Calculated properties

Formula, Symmetry, Case, Theory, Remark, Result
"multilayer MoS2 (layers: 5, stacking: AbA BaB AcA BaB AbA)", -, "stacking sequence read from the bottom up, capital letters denote anions", rev-vdW-DF2, not checked against measurements, avg. ESP at layer 2 atoms minus avg. ESP at layer 1 atoms (bottom-up numbering) 8.9 mV; avg. ESP at layer 3 atoms minus avg. ESP at layer 2 atoms (bottom-up numbering) -60.0 mV; avg. ESP at layer 4 atoms minus avg. ESP at layer 3 atoms (bottom-up numbering) 60.0 mV; avg. ESP at layer 5 atoms minus avg. ESP at layer 4 atoms (bottom-up numbering) -8.9 mV
Mg2Cu, Fddd, "r2SCAN structure, axes a < b < c", r2SCAN + Boltzmann transport with a constant relaxation time, this method missed its lab check on Hall coefficients for a constant mean free path, "initial slope dρ_H/dB of the ordinary Hall resistivity for B ∥ a at 295 K (negative if electron-like) 0.299 ×10⁻¹⁰ m³/C; ordinary Hall effect (OHE) coefficient in a weak b-axis magnetic field at 295 K (negative for electrons) 0.189 ×10⁻¹⁰ m³/C; ordinary weak-field Hall coefficient at 295 K with the field along the c axis (negative for electron-like carriers) -2.18 ×10⁻¹⁰ m³/C; ordinary Hall effect (OHE) coefficient averaged over orientations at 295 K (weak field, negative for electrons) -0.563 ×10⁻¹⁰ m³/C"
reduced-density amorphous InGaZnO4 (ρ = 5.24 g cm⁻³), -, "O atom (bonded to 1 In, 1 Ga and 1 Zn; 3.01 Å from the defect) at interstitial H (charge -1; as H on metal; nearest metals Ga at 1.6 Å, In at 2.7 Å, Ga at 2.7 Å, Ga at 2.9 Å and Zn at 2.9 Å)", LAK on r2SCAN geometries, such values missed their lab check; a learned potential made the glass; usually not the lowest form at this charge, C_Q(¹⁷O) 4.55 MHz
"SiH2(CH3)2 + OH → SiH2(CH2)(CH3) + H2O (abstraction, gas phase)", -, -, transition-state theory with Eckart tunneling on CCSD(T)//ωB97X-D3(BJ), this method's rates of abstraction were about tenfold off measurements, log10(k∞/cm³ molecule⁻¹ s⁻¹) at 100 °C -13.5; log10(k∞/cm³ molecule⁻¹ s⁻¹) at 200 °C -13.2; log10(k∞/cm³ molecule⁻¹ s⁻¹) at 300 °C -13.0; log10(k∞/cm³ molecule⁻¹ s⁻¹) at 400 °C -12.8
clean W(110) compared with amorphous SiO2 with an OH density of 4.1 nm⁻², -, "initial uptake of (cyclopentadienyl)tris(dimethylamido)hafnium after the inhibitor 1,2,4-triazole (100 Pa; a full layer wherever it stays), at 10 Pa precursor", transition-state theory on r2SCAN+rVV10 (no better than guessing on published processes), "this method missed its lab check on sticking probabilities; first steps on ideal surfaces, not a film's selectivity; one patch of a glass that a learned potential made; the slab has a lower form; this approach missed its lab check on selectivity; uptake on W(110) is rough", log10 of the ratio of the uptake rate on W(110) to that on SiO2 at 150 °C -5.2; log10 of the ratio of the uptake rate on W(110) to that on SiO2 at 250 °C -6.3; log10 of the ratio of the uptake rate on W(110) to that on SiO2 at 350 °C -7.0
IrO2, P42/mnm, "F migration by the interstitial mechanism, at the highest saddle for diffusion along [001], F next to 4 Ir and 5 O", r2SCAN meta-GGA, "rough, from a coarse k-mesh", relaxation volume 2.0 Å^3
α-Ti, P63/mmc, substitutional Cu, r2SCAN meta-GGA, the same calculation in PBEsol missed its lab check, minimum principal component of the elastic dipole tensor (positive = expansive) -4.9 eV; median of the three elastic dipole tensor eigenvalues (positive when the crystal tends to expand) -4.9 eV; largest eigenvalue of the defect force-dipole tensor (positive when the defect expands the lattice) -4.4 eV
Pca2_1 Hf0.5Zr0.5O2 (101) slab in vacuum (8 cation layers), -, "polar axis along c, alternating Hf and Zr planes, 1 H2O adsorbed per 37 Å² surface cell on each side", r2SCAN+rVV10, the same calculation in HSE06 missed its lab check; it may have no barrier to the lower form; sensitive to the arrangement of H; only metastable; the k-mesh can miss a band edge, E_vac − E_VBM(bulk) at the positive polar surface 5.98 eV; bulk-based ionization potential (IP) of the negative polar face 7.88 eV
gaseous SiHCl3, -, name: trichlorosilane (TCS), binary-encounter-Bethe (BEB) theory on Hartree-Fock orbitals with an ωB97M-V threshold, not checked against measurements, electron ionization (EI) cross-section peak energy 71 eV
Al-terminated θ-CuAl2(110) under a thin melt-quenched Al2O3 layer, -, "layer of 49 atoms per nm², mean of 2 samples, cut with its top layer 1.35 Å above the next (Al) layer, termination variant 1, 163 Å² surface cell", r2SCAN + Boltzmann transport, this method missed its lab check on pure metals; a learned potential made the layer, "non-specularity 1 − p of electron scattering (0 if specular) 0.777; resistivity increase due to surface scattering times film thickness, per surface, for thick films, averaged over the direction of current flow 10.17 μΩ cm nm; resistivity size-effect coefficient per surface, Δρ × t, thick-film limit, transport along [001] 9.26 μΩ cm nm; resistivity size-effect coefficient per surface, Δρ × t, thick-film limit, transport along [1-10] 11.09 μΩ cm nm"
bixbyite In2O3, Ia-3, "H in an interstitial position next to an In vacancy, charge -2, C1 symmetry, local vibrational mode: the 2nd highest of 3, a bend or wag of H across its bond to O", PBEsol at r2SCAN's lattice, -, harmonic vibrational wavenumber 1041 cm⁻¹
β-MoSi2, P6222, "Si-site Br, each chemical potential set to the energy per atom of the pure element", rev-vdW-DF2 with HSE06 band edges, an unsure finite-size correction; not checked against measurements, formation energy with the Fermi level at midgap 5.30 eV; favoured charge state with the Fermi energy at the middle of the band gap -1 e
gas-phase reaction IrI3 + NH3 → IrI2(NH2) + HI, -, -, transition-state theory on ωB97M-V//PBE0-D3(BJ), "not checked against measurements; unsure, as CCSD(T) disagrees; a ground state's spin is unsure; the products need a change of spin; the barrier from the reactants' complex may be much higher", log10 of the reaction frequency per molecule (s⁻¹) in 100 Pa of co-reactant at 200 °C -2.9; log10 of the reaction frequency per molecule (s⁻¹) in 100 Pa of co-reactant at 300 °C -1.9; log10 of the reaction frequency per molecule (s⁻¹) in 100 Pa of co-reactant at 400 °C -1.1
Cu(100) with a terrace I coverage of 1.0 nm⁻², -, "etch step *CuI + *I → CuI2(g) (the Cu is an adatom, and takes I from the terrace), surface unit cell of 1.01 nm²", r2SCAN+rVV10, the open-shell product is less sure, ZPE correction to ΔEr to the separated products -0.01 eV
gas-phase oxidative addition Ir(EtCp) + SiH2Cl2 → Ir(SiH2Cl)(EtCp)Cl, -, -, ωB97X-D3(BJ), -, Hirshfeld charge on Ir in the product 0.11 e
adsorbed CH3Cl on Al/Sc-terminated Al3Sc(111), -, -, rev-vdW-DF2, -, "ΔE_ZPE,ads 0.02 eV; sum of net atomic Bader charges over the adsorbate -0.08 e; change in work function due to adsorption of one adsorbate per 1.16 nm² -0.55 eV; upper end of the adsorbate's harmonic vibrational spectrum 3084 cm⁻¹"
CrB-type ScSi, Cmcm, -, LAK, not checked against measurements, "ballistic-limit conductance per cross-sectional area, current crossing the (001) plane 0.818 ×10¹⁵ S/m²; ballistic-limit conductance per cross-sectional area, current crossing the (100) plane 0.260 ×10¹⁵ S/m²; ballistic-limit conductance per cross-sectional area, current crossing the (010) plane 0.327 ×10¹⁵ S/m²; ballistic-limit conductance per cross-sectional area, current crossing the (110) plane 0.278 ×10¹⁵ S/m²; ballistic-limit conductance per cross-sectional area, current crossing the (101) plane 0.630 ×10¹⁵ S/m²; ballistic-limit conductance per cross-sectional area, current crossing the (011) plane 0.772 ×10¹⁵ S/m²"
N occupying the oxygen site in amorphous 2:1:1 In-Ga-Zn oxide, -, "fourfold O site in the pristine host, with Zn at 1.97 Å and In at 2.16, 2.18 and 2.26 Å", HSE06 hybrid DFT, "a learned potential made the glass; not checked against measurements, and a related check on crystals missed; one site in one model", ε(+/-) − Ev 1.44 eV
Os2Al3, I4/mmm, -, r2SCAN meta-GGA, not checked against measurements, ρλ along the a axis at constant λ 12.2 ×10⁻¹⁶ Ω m²; ρ₀λ product along c (constant mean free path approximation) 40.4 ×10⁻¹⁶ Ω m²; ρλ averaged over directions at constant λ 16.0 ×10⁻¹⁶ Ω m²
clean Si(100) p(2×2) with asymmetric dimers, -, "etch step (*Si)2(*SiI)SiI → the surface without it + SiI2(g) (SiI2 leaving, with its neighbour's I; once the site has reacted with 1 I2), surface unit cell of 1.18 nm²", HSE06-D3(BJ)//r2SCAN+rVV10, r2SCAN+rVV10 missed its lab check on barriers; for the first to leave a perfect terrace; it's only for a move to another site; the saddle may be that of another motion, forward activation energy 3.49 eV; backward barrier from an intermediate 0.64 eV; overall activation barrier including product desorption (maximum energy increase from any state to a subsequent one) 6.25 eV
r-TiO2 (rutile phase), -, "P42/mnm phase, (111) film, biaxial strain of 0%", r2SCAN+rVV10, not checked against measurements, "deformation energy vs. the unstressed lattice 0.0 meV per formula unit; average biaxial stress (+ tensile, − compressive) 0.0 GPa"
an isolated pair of neutral Sn and W atoms, -, "lowest electronic state found, spin-unrestricted", scalar-relativistic r2SCAN, -, ⟨S**2⟩ at r = 1.5 Å 2.43; ⟨S**2⟩ at r = 1.6 Å 6.06; ⟨S**2⟩ at r = 1.8 Å 6.10; ⟨S**2⟩ at r = 2 Å 6.19; ⟨S**2⟩ at r = 2.2 Å 6.43; ⟨S**2⟩ at r = 2.4 Å 6.30
N occupying the oxygen site in amorphous 10:1:1 In-Ga-Zn oxide, -, "O site originally coordinated by Zn (1.97 Å), two In (2.13 and 2.21 Å) and Ga (2.15 Å)", HSE06 (relaxed in HSE06), "a learned potential made the glass; not checked against measurements, and a related check on crystals missed; one site in one model", donor ionization energy (+/0) 0.42 eV; Ec − ε(0/-) 0.14 eV; ε(+/-) − Ev 1.89 eV; ε(+/0) − Ev 1.76 eV; acceptor ionization energy (0/-) 2.03 eV
gas-phase reaction SiPh(OMe)3 + HF → SiF(OMe)3 + C6H6, -, -, ωB97M-V//PBE0-D3(BJ), not checked against measurements; the barrier from the reactants' complex may be much higher, "ΔH‡ (298 K), one step, relative to separated reactants 115.9 kJ mol⁻¹; one-step Gibbs free energy barrier at 298 K and 1 bar relative to the separated reactants 165 kJ mol⁻¹; one-step Gibbs free energy barrier at 500 K and 1 bar relative to the separated reactants 198 kJ mol⁻¹; one-step Gibbs free energy barrier at 700 K and 1 bar relative to the separated reactants 229 kJ mol⁻¹"
bare (110)-oriented molybdenum surface, -, "F atom (bonded to Mo; one of 2 alike) of intact adsorbed MoF6, coverage 0.89 × 10¹⁴ cm⁻²", r2SCAN+rVV10, "at best metastable, as a reacted form is lower", r(F-Mo) 1.86 Å; height z (z = 0 at the top heavy atom of the adsorbate-free surface) 4.5 Å
dissociative attachment process e + CFClBrI → F⁻ + CClBrI in the gas phase, -, -, CCSD(T)//ωB97X-D3(BJ), not checked against measurements, thermochemical onset at 0 K 1.02 eV
interstitial N at the coincidence interface of Si-terminated CoSi2(111) with β-Si3N4(0001), -, "one solute atom per 0.49 nm², matched at 4:1 surface cells, rotated by 0°, Si3N4 strained by -1.2% and -1.2%", RPBE, "the same calculation in r2SCAN missed its lab check; an idealized interface, with no sites tried inside the Si3N4; the fracture surfaces are metastable; includes a transfer of charge that parted faces wouldn't have", "change in Griffith work of interfacial separation per solute atom (Rice-Wang, negative if embrittling), solute on the Si3N4 fracture surface 0.69 eV"
Ga(CH3)3* on clean RuAl(110), -, 1.00 intact molecules per nm², r2SCAN+rVV10, "at best metastable, as a reacted form is lower in r2SCAN+rVV10", "adsorbate charge state from Bader charge analysis (net charge, electron gain negative) -0.30 e; adsorbate-induced work-function shift, Δφ -0.40 eV"
gaseous RhCl2(OH), -, name: dichloro(hydroxo)rhodium, ωB97M-V//ωB97X-D3(BJ), a ground state's spin is unsure, "ΔE_relax (cation, neutral geometry → cation geometry) -0.09 eV; ΔE_relax (anion, neutral geometry → anion geometry) -1.18 eV"
aqueous [MnCl(OH)(H2O)4], -, "octahedral, sextet", B3LYP-D4/C-PCM with no outer waters, a structure keeps a stray imaginary mode, Mn–Cl bond length 2.418 Å; bond distance between manganese and the hydroxyl oxygen 2.085 Å; minimum Mn–O(H2O) bond distance 2.268 Å; longest Mn–O(H2O) bond 2.369 Å
gaseous Pt(CO)2(OH2)⁻, -, "doublet, in loosely held pieces, anion of: aquadicarbonylplatinum", ωB97X-D3(BJ), -, Pt Hirshfeld charge -0.20 e; unpaired spin population on platinum from Hirshfeld analysis 0.14
"Ta2O5 etching by aqueous HF2⁻ plus NH4⁺ (cluster TaO(OH)2-OTaO(OH)2, Ta-O bond broken)", -, "pathway with the new ligand coordinating to the metal first, 3 additional explicit waters, preformed etchant complex at 1 mol/L", LC-ωPBE-D3(BJ)/SMD//B3LYP-D4, "this method missed its lab check; includes the metal's uptake of water; the metal may hold too few waters; forms with a further bridge, which can be much lower, were left out", IM3 free energy (ΔG) measured from the separate reactants at 25 °C with a new group other than water attached to the metal before bond cleavage -129.1 kJ mol⁻¹; ΔG of the product complex vs. separated reactants (25 °C) -88.5 kJ mol⁻¹